Q: What does HSE give for TiPdNi2Ge2 in P4mm, #99?
A: The density of states within about 0.4 eV of the Fermi level is 0.375 states/eV per atom, the spin polarisation near the Fermi level is -9.61 % and the largest spin moment on one atom is 0.726 μB.